{"formula": "clean InAs(001) beta2(2x4)", "case": "reaction As4(g) → As4* (adsorption of a growth species), 2.96 nm² cell", "xc": "HSE06-D3(BJ)//r²SCAN+rVV10", "remark": "not checked against measurements", "adsorption energy (negative if bound) [eV]": -1.40}